First-principles data

Ba-In-Bi compound Ba2InBi2 (space group P4/mbm, No. 127) by r2SCAN+rVV10 → mean Bader basin volume V_Bader of Ba 30.6 Å³, mean Bader basin volume V_Bader of In 42.7 Å³, mean Bader basin volume V_Bader of Bi 43.6 Å³
Zr-Ta-Fe compound Zr2Ta3Fe (space group R-3m, No. 166) by r2SCAN → ρλ figure of merit along the worst transport axis 24.9 ×10⁻¹⁶ Ω m²
BaVO3 (barium vanadium oxide) (space group C222_1, No. 20) by r2SCAN+U → calculated band gap 0.67 eV
Sr3Ir2Ge3 (space group Cmcm) by r2SCAN → plasma energy 2.79 eV, √⟨v_F²⟩ 3.89 ×10⁵ m/s, ρλ 26.8 ×10⁻¹⁶ Ω m², lowest plasma frequency ω_p 1.42 eV, maximum Drude plasma frequency 3.99 eV, ρλ product along the best axis 13.6 ×10⁻¹⁶ Ω m²
K2LiCdF6 (space group Fm-3m) by r2SCAN → calculated band gap 0.00 eV
rock-salt LuTe (space group Fm-3m) by r2SCAN+rVV10 → reflectivity (450 nm) 11 %, reflectivity (550 nm) 40 %, reflectivity (633 nm) 52 %, reflectivity (650 nm) 54 %
Cs3LiCe2Se6 (cesium lithium cerium selenide) (space group C2/m, No. 12) by r2SCAN+rVV10 → electron occupation of the 5p subshell per cesium atom 6.0, cesium 5p band centre (filled states only, valence band top at zero) -7.95 eV, electron occupation of the 5d subshell per cerium atom 2.1, electron occupation of the 4f subshell per cerium atom 1.0, cerium 4f band centre (filled states only, valence band top at zero) -0.38 eV, electron occupation of the 4p subshell per selenium atom 4.8
CaGaNpCl6 (calcium gallium neptunium chloride) (space group P-31c, No. 163) by r2SCAN+U → shortest Ca–Cl bond length 2.74 angstrom, shortest Np–Cl bond length 2.77 angstrom, shortest Ga–Cl bond length 3.05 angstrom
Na2Cr2PuS6 (sodium chromium plutonium sulfide) (space group C2/m, No. 12) by r2SCAN → magnetic moment at the Cr site 2.77 μ_B, magnetic moment at the Pu site 4.18 μ_B
SrCu2Sn2 (space group C2/m) by r2SCAN → unscreened Drude plasma frequency ħω_p 4.94 eV, minimum Drude plasma frequency over polarization directions 4.15 eV, lowest plasmon frequency 12.57 eV, solar absorptance of an opaque sample 46 %, light transmittance τ_v of a 10 nm layer 28 %, hyperbolic spectral bandwidth Δ(ħω) 0.00 eV
TiMoB (space group Cmcm) by r2SCAN → bulk modulus K 233 GPa
TbRhGe (terbium rhodium germanide) (space group Pnma, No. 62) by r2SCAN → imaginary part of the dielectric constant due to interband transitions at 3 eV 12, imaginary part of the dielectric constant due to interband transitions at 5 eV 8.3